LDA gives a neutral Sn vacancy (site 1 of 2) in TiSn2S3Se3 (space group P3m1) (36-atom cell) (remark: doubtful: the cells may differ in a second way, such as a distortion that only some of them made, so their differences needn't come from the stated change) a calculated largest energy gap near the Fermi level of 0.297 eV and a calculated E_LUMO − E_HOMO of 0.297 eV.

HSE06@PBE predicts that K substituting for Na (K_Na) (site 2 of 2) in Na2PS3 (space group C2/m, monoclinic) (1 in 12) has a calculated largest energy gap near the Fermi level of 3.873 eV and a calculated E_LUMO − E_HOMO of 3.873 eV.